Simulation summary

crystal & space group & functional & remark & result \\
\hline
Sn$_8$Si$_7$C & R3m, No. 160 & PBEsol & - & theoretical VBM–CBM gap 0.00 eV \\
MgMnZn & P4/nmm & PBEsol & - & formation energy from the elements 0.04 eV per atom \\
Cd3MnTe4 & R3m & PBEsol & - & direction-averaged hole mass m$_h$ (harmonic mean) 0.163 m0; largest local magnetic moment (spin contribution) 4.255 μB \\
RhCa$_2$ & I4/mmm, No. 139 & PBEsol & - & bulk modulus 33 GPa \\
Al$_2$Zn$_5$Ca$_2$ & P4/mmm, No. 123 & PBEsol+SOC & doubtful & density of electronic states g(E) within roughly 0.2 eV on either side of the Fermi level 0.435 states/eV per atom \\
TeSe3O & P1 & PBEsol & - & longest center-to-vertex distance in the O coordination polyhedron 2.160 Å \\
ScLaH$_2$ClI$_3$ & P3m1, No. 156 & HSE06+D3 & - & volume 25.6 Å^3/atom \\
CdFeLa$_2$O$_6$ & R$\bar{3}$, No. 148 & PBEsol & - & magnetic moment 0.20 μB/atom \\